Computed values

At the harmonic transition-state theory on r²SCAN+rVV10//rev-vdW-DF2 level, the splitting of adsorbed SiH₂Cl into adsorbed SiH₂ and one chlorine adatom on the silicon-terminated (101̄1) plane of hexagonal MoSi₂ (remark: the same calculation in rev-vdW-DF2 missed its lab check on barriers; the path may rise further; only an estimate, as no saddle converged) shows a 300 °C reverse rate constant per site at unit coverages, log10(k/s⁻¹) of 6.0. According to harmonic transition-state theory on RPBE//rev-vdW-DF2, the reaction Mo(C6H6)2* → Mo(cyclo[CCHCHCHCHCH])(C6H6)* + H* on Mo(110) precovered with 11.4 O per nm² (1.75 nm² of surface per periodic cell) (remark: the layer rearranges into a higher form than its reference, and a lower one may exist; the layer has a lower arrangement that the search missed; the barrier may be too high, as the path starts above the reactants' lowest state) has a 300 °C reverse rate constant per site at unit coverages, log10(k/s⁻¹) of 1.5.